Computed values

1. orthorhombic CFe2SiZr (Cmcm): DFT-r2SCAN largest atom-resolved magnetic moment 1.78 μ_B, net magnetization 0.00 T, magnitude of the spin polarization at the Fermi level 0.00 %, energy by which FM order is favored over the best competing order -40 meV per magnetic atom
2. monoclinic AlO4Ru (P2_1/c): DFT-r2SCAN largest atom-resolved magnetic moment 1.40 μ_B, net magnetization 0.00 T, energy by which FM order is favored over the best competing order -166 meV per magnetic atom
3. FeIn31O32 (I4mm): HSEsol (remark: the magnetic order is undecided) largest atom-resolved magnetic moment 3.80 μ_B, net magnetization 0.05 T
4. orthorhombic CuNi4Tb (Cmmm): DFT-r2SCAN (remark: 4f moments left out; the magnetic order is undecided) largest atom-resolved magnetic moment 0.29 μ_B, net magnetization 0.12 T, magnitude of the spin polarization at the Fermi level 40 %, energy by which FM order is favored over the best competing order 1 meV per magnetic atom
5. orthorhombic Gd4O4Se3 (Amm2): DFT-r2SCAN largest atom-resolved magnetic moment 6.86 μ_B, net magnetization 0.00 T, energy by which FM order is favored over the best competing order -6 meV per magnetic atom
6. HfVAs (I4/mmm): DFT-r2SCAN largest atom-resolved magnetic moment 0.94 μ_B, net magnetization 0.00 T, magnitude of the spin polarization at the Fermi level 0.00 %, energy by which FM order is favored over the best competing order -19 meV per magnetic atom
7. cubic FeNi7 (Fm-3m): DFT-r2SCAN largest atom-resolved magnetic moment 3.13 μ_B, net magnetization 1.09 T, magnitude of the spin polarization at the Fermi level 67 %, energy by which FM order is favored over the best competing order 61 meV per magnetic atom
8. triclinic Ag16In15Se8TaTe24 (P1): r2SCAN+rVV10 (remark: the magnetic order is undecided) largest atom-resolved magnetic moment 0.90 μ_B, net magnetization 0.01 T, energy by which FM order is favored over the best competing order 0.0 meV per magnetic atom
9. tetragonal CoPd2Pt2 (I4/mmm): DFT-r2SCAN largest atom-resolved magnetic moment 2.29 μ_B, net magnetization 0.54 T, magnitude of the spin polarization at the Fermi level 49 %, energy by which FM order is favored over the best competing order 8 meV per magnetic atom
10. Li2Mn3I8 (R-3m): r2SCAN+rVV10 largest atom-resolved magnetic moment 4.55 μ_B, net magnetization 0.00 T, energy by which FM order is favored over the best competing order -6 meV per magnetic atom
11. trigonal CGa2Ti6 (P-3m1): DFT-r2SCAN largest atom-resolved magnetic moment 0.28 μ_B, net magnetization 0.00 T, magnitude of the spin polarization at the Fermi level 0.00 %, energy by which FM order is favored over the best competing order -5 meV per magnetic atom
12. cubic AsMn3Ni12 (Im-3m): DFT-r2SCAN largest atom-resolved magnetic moment 3.53 μ_B, net magnetization 1.17 T, magnitude of the spin polarization at the Fermi level 16 %, energy by which FM order is favored over the best competing order 60 meV per magnetic atom